First-principles data

Formula, Symmetry, System, Theory, Remark, Result, expt.
VMoSi, "Pnma, No. 62", -, PET-OMat-S (machine-learned potential), -, Hill shear modulus 88.36 GPa; Hill Young's modulus EH 230.5 GPa; Poisson's ratio (Voigt–Reuss–Hill average) 0.304; polycrystalline longitudinal elastic wave velocity vl 6.827 km s⁻¹; polycrystalline transverse sound velocity 3.619 km s⁻¹; elastic-constant Debye temperature TD 495.5 K, -
C26H26I2N2S3, P-1, -, DSH, -, calculated E_gap 1.99 eV, -
CsK2Cr3Te6, "C2/m, No. 12", moments aligned ferromagnetically, mBJ, -, maximum local spin moment 2.965 μ_B, -
ZrCuAl, "P-62m, No. 189", -, PET-OMAD-S (machine-learned potential), without LO-TO splitting, top zone-centre optical mode 326 cm⁻¹, -
Nb6FePd, "Pm-3, No. 200", -, PET-OMat-S (machine-learned potential), -, volume per atom 17.1 A^3/atom, -
AgCu4NiAl2, "Pm, No. 6", same cell size and shape as AgCu4NiSn2, SCAN, -, average DOS within approximately ±0.2 eV of the Fermi level 0.396 states/eV per atom, -
Pd2NiSn, "P4/nmm, No. 129", -, HSE06, -, lowest zone-center optical phonon frequency (negative if imaginary) 87.36 cm⁻¹, -
Zn6S3Se2Te, "R3m, No. 160", +4.5% [0001]/[1-100] shear strain, PET-OMat-S (machine-learned potential), -, E_strain 3.397 meV/atom; shearing stress (τ) 1.053 GPa, -
Ti4FeC2N3, "R3m, No. 160", -, TM, -, optical reflectance for 589 nm light 48.93 %; refractive index n (λ = 589 nm) 3.290; extinction coefficient at 589 nm 2.714; refractive index n (λ = 193 nm) 1.901; extinction coefficient at 193 nm 2.101, -
NaLiNb2Te4, "P-3m1, No. 164", -, PBEsol, -, elastic-constant Debye temperature TD 262.0 K, -
Ni4Au3, "I4/mmm, No. 139", moments aligned ferromagnetically, WC, doubtful: it includes the strain energy of another functional's geometry, formation energy per atom 0.11 eV per atom, -
Mn2CoCd, F-43m, -, PBEsol+SOC, not the ground state, calculated E_gap 0.00 eV, -
Mg2Cd2S3Se, "R3m, No. 160", -, PET-OMAD-S (machine-learned potential), -, elastic modulus C44 13.54 GPa; Poisson's ratio (Voigt–Reuss–Hill average) 0.372; polycrystalline longitudinal elastic wave velocity vl 4.456 km s⁻¹; polycrystalline transverse sound velocity 2.013 km s⁻¹; elastic-constant Debye temperature TD 232.7 K, -
TeAsI, "P3m1, No. 156", -, HSE06+D3, doubtful: two programs disagree under rev-vdW-DF2, CBM effective mass 0.41 m_e, -
Cu4BeZnGe2Se6Te2, Pm, -0.8% biaxial strain in the (001) plane, PBEsol, -, volume per atom 21.7 A^3/atom, -
WCo2Zn, "P4/mmm, No. 123", biaxially strained by -0.8% in the (001) plane, r2SCAN, -, volume per atom 12.1 A^3/atom, -
MnPdTe, "R3m, No. 160", -, r2SCAN, -, average DOS within approximately ±0.4 eV of the Fermi level 0.080 states/eV per atom; maximum local spin moment 4.195 μ_B, -
Mg3Sc2Co2, "C2/m, No. 12", under uniaxial strain of -1.6% in the [001] direction, r2SCAN, -, first-shell Mg bond distance (max.) 3.344 angstrom; mean transverse normal strain 0.531 %, -
Ga6IrTeSe, "P-6, No. 174", -, LDA, doubtful: it includes the strain energy of another functional's geometry, total-energy difference E − E(ordered P-62c) 4.282 meV/atom, -
CaCuO2, P4/mmm, +3.6% shear strain between [001] and [100], LAK, -, average DOS within approximately ±0.2 eV of the Fermi level 0.181 states/eV per atom; Fermi velocity averaged over the Fermi surface 6.589 10⁵ m/s; E_strain 1.767 meV/atom; shearing stress (τ) 1.368 GPa, -
wurtzite germanium carbide, -, biaxially strained by -0.75% in the (0001) plane, PBEsol+D3, -, calculated E_gap 2.40 eV, -
willemite-II silicon nitride, "I-43d, No. 220", biaxially strained by +1% in the (001) plane, r2SCAN, -, calculated E_gap 4.63 eV, unstrained Si3N4 (amorphous): band gap 4.8 eV (photoelectron spectroscopy)
Mg3Y2CuAu, "C2, No. 5", "ordered, space group C2", SevenNet-l3i5 (machine-learned potential), -, Hill shear modulus 15.57 GPa; Hill Young's modulus EH 41.91 GPa; maximum zone-centre vibrational frequency of the computational cell 232.1 cm⁻¹; total-energy difference E − E(ordered Amm2) 2.964 meV/atom; Poisson's ratio (Voigt–Reuss–Hill average) 0.345; polycrystalline longitudinal elastic wave velocity vl 3.582 km s⁻¹, -
IrSn2, "Fm-3m, No. 225", biaxially strained by -0.8% in the (001) plane, r2SCAN, -, calculated E_gap 0.00 eV, "unstrained IrSn2 (Fm-3m): band gap 0 eV (a metal, no gap)"